[DFT-HSE06] corundum-type Ga2O3, Fe_i, q = +2, 4 unpaired spins: distance between Fe and its 6 nearest O neighbours = 2.05 angstrom, radial force constant kr between Fe and each of its 6 nearest O neighbours = 5.8 eV/Å², distance between Fe and its 2 nearest Ga neighbours = 2.33 angstrom, radial force constant kr between Fe and each of its 2 nearest Ga neighbours = 8.8 eV/Å²
[DFT-HSE06] bixbyite In2O3 [Ia-3], Fe on In's site, S6-symmetric In site, neutral, 5 unpaired electrons: distance between Fe and its 6 nearest O neighbours = 2.08 angstrom, radial force constant kr between Fe and each of its 6 nearest O neighbours = 1.2 eV/Å²
[DFT-r2SCAN] ZnInGaO4 [R3m], Fe on In's site, ordered model, neutral, 5 unpaired electrons: distance between Fe and its 3 nearest O neighbours = 2.05 angstrom, radial force constant kr between Fe and each of its 3 nearest O neighbours = 2.1 eV/Å², 4th to 6th shortest Fe–O interatomic distance = 2.11 angstrom, bond-stretching force constant k between Fe and its 4th through 6th closest O atoms = 0.8 eV/Å²
[DFT-PBEsol] baddeleyite-type HfO2, Fe_Hf, q = -1, 5 unpaired spins: 4th shortest Fe–O interatomic distance = 2.15 angstrom, k_stretch(Fe–O) for the 4th nearest O = -0.4 eV/Å², 5th shortest Fe–O interatomic distance = 2.23 angstrom, k_stretch(Fe–O) for the 5th nearest O = -0.9 eV/Å², 6th shortest Fe–O interatomic distance = 2.31 angstrom, k_stretch(Fe–O) for the 6th nearest O = -2.1 eV/Å²